Calculated properties

W3MoTe8 (space group P-6m2) was studied in GGA-PBEsol (remark: doubtful: it includes the strain energy of another functional's geometry), where its formation energy equals -0.13 eV per atom. NiGe (space group P63/mmc) was studied in GGA-PBE, where its D_calc equals 7.658 g/cm³, its average nearest-neighbor distance equals 2.442 Å, its a equals 3.650 Å, its lattice parameter c equals 4.936 Å and its minimum distance from Ni to any other atom equals 2.442 Å.